Calculated properties

* one additional Cl atom incorporated in an amorphous MoN matrix, in one cell, at the most stable site, with nearby atoms Mo 2.54, Mo 2.58, Mo 2.58, N 2.91 Å away: r²SCAN (remark: a most stable site has a host atom moved to another place, and a lower one may have been missed; a learned potential made the glass) frequency of the lowest of three localized Cl vibrations with the host held fixed 149 1/cm, Cl vibrational frequency (host atoms fixed, middle of three modes) 191 1/cm, Cl vibrational frequency (frozen host, highest of three modes) 274 1/cm